First-principles data

With r2SCAN ΔSCF, we obtain for a Sn dopant on a Cd site in zinc-blende CdTe (F-43m) (charge +2, atom: Te with 1 Sn at 2.81 Å and 3 Cd at 2.96 Å, 2.8 Å from the defect) (remark: such values missed their lab check, which had only other elements) a Te 3d core-level shift (CLS) referenced to the ideal bulk crystal of 1.05 eV, an initial-state term of ΔEB(Te 3d) (defective minus perfect crystal) of 1.18 eV and a final-state term of the Te 3d CLS (referenced to the defect-free bulk) of -0.13 eV.